1. Sc3Rh4Cu (R-3m), (10-10) surface, 5.1 Å film: r²SCAN work function Φ 3.76 eV
2. (001)-oriented monoclinic Zr8CN2 surface (C2/m), 14.6 Å film: vdW-DF2 work function Φ 3.30 eV
3. (001)-oriented orthorhombic Zr2Sn surface (Pnma), 4.6 Å film: GGA-PBEsol work function Φ 4.28 eV
4. TaWMoSe6 (Cm), sheet, 2 layers: r2SCAN+D3(BJ) work function Φ 5.50 eV
5. (100)-oriented orthorhombic IrAgGe2 surface (Pmn2_1), 7.4 Å film: GGA-PBEsol work function Φ 4.33 eV
6. MgZrZn2, (110) film, about 9 Å thick, with Li for the outermost Mg: HISS work function Φ 3.82 eV
7. (110)-oriented cubic V3W surface (Fm-3m), 10.6 Å film: r2SCAN-L work function Φ 4.77 eV
8. (100)-oriented orthorhombic PtAl3 surface (Pnma), 10.2 Å film: HSE work function Φ 4.24 eV
9. (110)-oriented cubic MgSc2Ir surface (Fm-3m), 7.0 Å film: r²SCAN work function Φ 4.01 eV
10. (11-20)-oriented hexagonal La2Ni3Ge surface (P-6m2), 6.1 Å film: r2SCAN+rVV10 work function Φ 3.48 eV
11. (110)-oriented monoclinic Rh5Cu surface (C2/m), 10.2 Å film: r²SCAN work function Φ 4.58 eV
12. (10-10)-oriented trigonal MgYNi2Si2 surface (P-3m1), 10.5 Å film: vdW-DF-cx work function Φ 4.43 eV